Calculated properties

Within DFT-HSE06, AgCuIn2Te3S in Cm is found to have a calculated band gap of 0.6 eV. Within HISS, the (100) surface of Pt4Pd4Bi in I4/mmm (8.5 Å film) is found to have a calculated band gap of 0.0 eV.